| formula | space group | theory | volume [Å³ per atom] |
|---|---|---|---|
| PtSi$_2$ | Fm-3m | SOGGA | 15.7 |